{"compound": "clean silicon (001) 2×1 surface under an equibiaxial in-plane strain of +1.5%", "system": "reaction Al (adatom) + Si (top layer) → Al (top layer) + Si (adatom) (an adatom's exchange into the top layer), surface cell area 2.44 nm²", "method": "r2SCAN+rVV10", "remark": "not checked against measurements; a bare dimer is flat rather than buckled in some state; on this stretched face a flat dimer may be lower", "reaction energy [eV]": 0.27, "reaction energy (to the product, at the best site found) [eV]": 0.17}
{"compound": "Me-amd* + BH* formation from BHN(C(CH3)(NCH3))(CH3)* on a (111)-oriented Cu surface", "system": "Me-amd: N,N'-dimethylacetamidinate", "method": "harmonic transition-state theory on r2SCAN+rVV10//rev-vdW-DF2", "remark": "the same calculation in rev-vdW-DF2 missed its lab check on barriers", "log10 of the forward rate constant in s⁻¹ (200 °C)": 1.8, "log10 of the forward rate constant in s⁻¹ (300 °C)": 3.8, "log10 of the forward rate constant in s⁻¹ (400 °C)": 5.2, "log10 of the backward rate constant in s⁻¹ (300 °C, per site at unit coverages)": 9.8}
{"compound": "C adatom on a freestanding 2H-MoTe2 monolayer", "method": "hybrid DFT (HSE06)", "remark": "the same atoms are lower as another defect; such sites, shapes and spins missed their lab check", "height of the C atom above the sheet's outer atomic plane (charge -1) [Å]": 0.00, "Bader charge of the C atom (charge -1) [e]": -1.26, "distance from the C atom to its nearest neighbour, Mo (charge -2) [Å]": 2.08, "Bader charge of the C atom (charge -2) [e]": -1.26}
{"compound": "Co(CH2CHCH) on the mixed aluminum/cobalt-terminated CoAl (110) surface", "method": "RPBE//rev-vdW-DF2", "remark": "the same calculation in rev-vdW-DF2 missed its lab check", "formation energy (against Co(s), CH4(g) and H2(g)) [eV]": 4.52}
{"compound": "low-density a-InGaZnO4 (ρ = 5.24 g/cm³)", "system": "O atom (bonded to 2 Ga and 2 Zn; 3.97 Å from the defect) at an O vacancy (charge +2; the missing O was bonded to 2 In and 2 Zn; nearest metals In at 2.0 Å, Zn at 2.2 Å, Zn at 2.3 Å, Ga at 3.4 Å and Ga at 3.8 Å)", "method": "DFT (r2SCAN)", "remark": "such values missed their lab check; a learned potential made the glass; includes a lasting rearrangement of the glass; the sign means little, as η is near 1", "quadrupole coupling C_Q of ¹⁷O [MHz]": -2.71, "field-gradient asymmetry η": 0.97}
{"compound": "substitutional Pt at the Ru site 4.3 Å below the Al-terminated RuAl(100) surface", "method": "r2SCAN+rVV10 on rescaled rev-vdW-DF2 geometries", "remark": "the same calculation in rev-vdW-DF2 missed its lab check on pure metals", "substitution energy (Pt taken from solid Pt, Ru returned to solid Ru) [eV]": -1.51}
{"compound": "aqueous cleavage of the Si-O bond of Si(OH)2-O in the ring Si(OH)2O(SiH2O)4 (a cluster model of SiO2) by F⁻", "system": "3 additional explicit H₂O, etchant at 1 mol L⁻¹, associative reaction path", "method": "PBE0-D3(BJ)/SMD//B3LYP-D4", "remark": "this method missed its lab check; the change with temperature is unreliable", "log10 of the Eyring rate per bond in s⁻¹ (80 °C, 1 mol/L of etchant)": 2.5}
{"compound": "NEt3 adsorbed on amorphous SiO2 with 4.1 OH per nm²", "system": "molecular adsorption, coverage 0.69 nm⁻²", "method": "r2SCAN+rVV10", "remark": "one small patch, and a learned potential made the glass; the surface is metastable, as it has a lower form; at best metastable, as a reacted form is lower in r2SCAN+rVV10", "deformation energy of the surface [eV]": 0.23, "deformation energy of the adsorbate [eV]": 0.04, "interaction energy of the deformed adsorbate and surface [eV]": -1.30, "nonlocal dispersion term of the adsorption energy [eV]": -0.34}